Calculated properties

AlN (P63mc) with Si on 1.39% of the Al sites (6.7×10²⁰ cm⁻³), periodic array of neutral dopants, at the undoped r2SCAN lattice, site symmetry m, no spin-orbit coupling; r²SCAN (remark: not checked against measurements; another form is close in energy, and other methods may prefer it; one dopant per cell can't show mixed charge states); host-band free-carrier density normalised to the dopant density: 0.00
1.3×10²¹ cm⁻³ S-doped SiC (polytype 4H, P63mc, Si-site dopant fraction 2.78%), neutral dopants in a periodic supercell, hexagonal site with 4 C neighbours, lattice fixed at the undoped host's r2SCAN values, site symmetry m, without spin-orbit coupling; TASK on r²SCAN geometries (remark: not checked against measurements; another form is close in energy, and other methods may prefer it; one dopant per cell can't show mixed charge states); host-band free-carrier density normalised to the dopant density: 0.00
Zn2SnO4 (P4122) with Ge on 6.25% of the Sn sites (7.7×10²⁰ cm⁻³), periodic array of neutral dopants, at the undoped r2SCAN lattice, no spin-orbit coupling; LAK on r²SCAN geometries (remark: not checked against measurements); host-band free-carrier density normalised to the dopant density: 0.00
3.0×10²¹ cm⁻³ Ti-doped SiC (polytype 4H, P63mc, C-site dopant fraction 6.25%), ordered neutral k-site dopants, 4 Si neighbors, undoped-host lattice (r2SCAN), site sym. m, w/o SOC; LAK on r²SCAN geometries (remark: not checked against measurements; the structure may be peculiar to so small a cell); host-band free-carrier density normalised to the dopant density: 0.00
rutile GeO2 (P42/mnm) with Si on 6.25% of the Ge sites (2.2×10²¹ cm⁻³), periodic array of neutral dopants, at the undoped r2SCAN lattice, no spin-orbit coupling; HSE06 on r²SCAN geometries (remark: not checked against measurements); host-band free-carrier density normalised to the dopant density: 0.00; calculated EC − EV of the undoped host: 3.719 eV; calculated gap between occupied and unoccupied bands of the doped supercell at the sampled k-points: 3.719 eV